First-principles data

Within rev-vdW-DF2, the band of the antisymmetric N-C stretch of CH3 bonded to N (mixed with the rock of CH3 bonded to N; the 3rd highest in wavenumber of 3 such; one mode per cell) at the reacting site after the step Hf-O-H* + SiH(NMe2)3 → Hf-O-SiH(NMe2)2* + HNMe2 (earlier: HfCl4 binds at O-H and loses Cl as HCl, then H2O replaces the grafted group's Cl with OH, releasing HCl (three times)) on α-cristobalite SiO2(101) with 4.9 single silanols per nm² (1.6 nm² cell) (remark: such values missed their lab check in r2SCAN+rVV10; the product may have lower forms) is found to have a wave number (harmonic) of 1035 cm⁻¹.
An O atom (bonded to 2 In and 2 Zn; 2.99 Å from the defect) at interstitial H (charge +1; as a hydroxyl; nearest metals Zn at 2.4 Å, Zn at 2.4 Å, Zn at 2.6 Å, Zn at 2.6 Å and In at 2.6 Å) in amorphous In-Zn oxide (In:Zn = 1:3) was studied in LAK on r2SCAN geometries (remark: such values missed their lab check; a learned potential made the glass), where its ¹⁷O QCC (C_Q) equals 2.55 MHz.
Within DFT-HSE06, W on Ga's site in InGaZnO4 (P2/m) (Ga and Zn ordered in rows, charge +2, spin 1/2, about Cs symmetry, nucleus: O with 1 W at 1.86 Å and 2 Zn at 2.06 Å, 1.86 Å from the atom with the most spin) (remark: sensitive to the k-mesh) is found to have a smallest-magnitude principal value of the ¹⁷O hyperfine tensor of 9.15 MHz, a ¹⁷O principal hyperfine coupling constant (middle by magnitude) of 9.92 MHz, a ¹⁷O principal hyperfine coupling constant (largest in magnitude) of -27.6 MHz and a core-polarization contribution to the ¹⁷O isotropic hyperfine coupling constant of 7.07 MHz.
A surface Si atom (bonded to Si, and to 3 F of the adsorbate; 2.3 Å above the adsorbate-free surface's top heavy atom) beside reacted ClF3 (split into Cl (on Si) and 3 × F (on Si)) on Si(110), with one H on each top Si atom (coverage 0.80 per nm²) was studied in r2SCAN on r2SCAN+rVV10 geometries (remark: other products may be lower), where its net Bader charge of the silicon atom in the ground state equals 2.17 e and its Si Bader charge (core-hole state, incl. hole charge) equals 2.21 e.
the reaction Ru(CH3)Cp(CO)2* → RuCp(CO)2* + CH3* on Ru(0001) precovered with 10.1 O per nm² (1.59 nm² cell) was studied in r2SCAN+rVV10//rev-vdW-DF2 (remark: the same calculation in rev-vdW-DF2 missed its lab check on clean surfaces' barriers), where its E_TS − E_IS, with the adsorbed reactant as initial state equals 1.50 eV.
Within DFT-r2SCAN, W substituting for Hf (W(Hf)) in polar orthorhombic HfO2 (#29) (net spin moment: 3 μB for charge -1, 2 μB for charge -2) (remark: one charge is never the lowest (negative U)) is found to have a configuration-coordinate difference ΔQ between the q = -1 and q = -2 equilibrium geometries of 5.15 amu^½ Å and a peak atomic displacement for the -1/-2 charge-state pair of 0.37 angstrom.
Within r2SCAN+rVV10 on r2SCAN geometries, one impact of a neutral 25 eV Ne atom on bare W(110) (incident along the normal, on a line that passes 0.87 Å from W at the top and 0.84 Å from W 2.1 Å below the top, slab at 0 K, at the moment of the greatest force on the projectile) (remark: not checked against measurements; one trajectory, not a mean) is found to have a potential energy referenced to the undisturbed surface and a distant projectile of 17.29 eV.
Within HSE06 on r2SCAN geometries, heavily carbon-doped AlAs (F-43m, 1.4×10²¹ dopant atoms/cm³ on 6.25% of the aluminum sites) (periodically repeated neutral dopants, lattice constants fixed at the undoped r2SCAN values, no SOC) (remark: not checked against measurements) is found to have a total magnetic moment per dopant of 0.86 μ_B, a local magnetic moment of C of 0.10 μ_B and a contribution of C's neighbours to the magnetic moment of 0.17 μ_B.
Fe substituting for Ga (Fe(Ga)) in beta-Ga2O3 (charge -1, spin 2, on the Ga site with 6 O at a mean 2.00 Å, about Cs symmetry, nucleus: Ga with 4 O at 1.81 to 1.87 Å, 3.34 Å from the atom with the most spin, mean of 2 alike) was studied in r2SCAN on HSE06 geometries (remark: the isotropic part lacks core polarization; in a test radical the isotropic part was over 25% off the all-electron value), where its A_iso(⁶⁹Ga) equals 10.2 MHz and its ⁶⁹Ga anisotropic hyperfine parameter b (A∥ = a + 2b) equals 0.63 MHz.
Within LC-ωPBE, the As_2O≡Ga• defect near the interface of Al2O3 on cation-ended In0.5Ga0.5As(001) (0.5 Å into the In0.5Ga0.5As from interface 2, the lower cation-terminated (001) face of In0.5Ga0.5As against Al2O3, total charge 0, reaction: Ga• + H2S → Ga-SH + H) (remark: one path at one site in one model; the dangling bond's spin starts on another atom; the released atom ends up bonded, not free; not checked against measurements) is found to have a forward activation energy of 0.98 eV, a reverse activation energy of 0.11 eV and a reaction energy of 0.88 eV.
The removal of one surface atom as SiI4(g) on restructured C54 TiSi2(001) with 11.5 I nm⁻² adsorbed on the initially bare surface (surface unit cell of 1.57 nm²) was studied in RPBE//r2SCAN+rVV10 (remark: not checked against measurements; a rebuilt layer, which a real surface needn't reach; an upper bound; r2SCAN+rVV10's magnetism here may be an artefact), where its ΔE_rem (minimum over sites found, any ligands supplied by the surface) equals -0.72 eV.
Within PBEsol on rescaled r2SCAN geometries, a freestanding nanowire (growth direction [2-1-10], diameter 0.98 nm) of Al3Pd2 (#164) (periodic Al12Pd8 cell of 20 atoms, current parallel to the wire, at 300 K) (remark: not checked against measurements) is found to have a ballistic Landauer conductance of 8.15 G₀, a Sharvin conductance per unit area of 0.842 ×10¹⁵ S/m², a ratio of ballistic conductance per cross-sectional area to that of the bulk of 1.51 and a σ/σ_bulk (same constant τ) of 1.23.